First-principles data

According to PBEsol, Ni6GaTe2 (space group I4mm) has an electron–phonon coupling constant times mean square phonon energy of 61 meV² and an ω_log of 14.2 meV.
At the PBEsol level, YbIrIn₅ (space group P4/mmm) shows an electron–phonon coupling constant times mean square phonon energy of 31 meV² and an ω_log of 9.5 meV.